Simulation summary

With PBE0-D3(BJ), we obtain for the gas-phase reaction Rh(thd)(C2H4)2 → Rh(thd)(C2H4) + C2H4 (thd: 2,2,6,6-tetramethyl-3,5-heptanedionato) a Rh-C bond distance to the departing ligand in the reactant complex of 2.101 Å, a total Wiberg-Mayer bond index to the leaving ligand of 1.09, a Bader charge of the leaving ligand in the reactant of -0.06 e and an electronic dissociation energy to frozen fragments of 230 kJ mol⁻¹.
With PBE0-D3(BJ), we obtain for the gas-phase reaction RhCp(CO)(NCMe) → RhCp(NCMe) + CO (NCMe: acetonitrile) a Rh-C bond distance to the departing ligand in the reactant complex of 1.819 Å, a total Wiberg-Mayer bond index to the leaving ligand of 1.17, a relaxed force constant of the cleaved bond, before cleavage of 359 N/m, a Bader charge of the leaving ligand in the reactant of -0.21 e and an electronic dissociation energy to frozen fragments of 250 kJ mol⁻¹.
Calculations on the gas-phase reaction RhCp(CO)(CNMe) → RhCp(CNMe) + CO (CNMe: methyl isocyanide) with PBE0-D3(BJ) yield a Rh-C bond distance to the departing ligand in the reactant complex of 1.829 Å, a total Wiberg-Mayer bond index to the leaving ligand of 1.10, a relaxed force constant of the cleaved bond, before cleavage of 355 N/m, a Bader charge of the leaving ligand in the reactant of -0.19 e and an electronic dissociation energy to frozen fragments of 268 kJ mol⁻¹.